Calculations on the (010) surface of Al2B2As3Sb in Cm (9.3 Å film) with PBEsol+D3(BJ) yield a CBM depth below vacuum of 4.4 eV.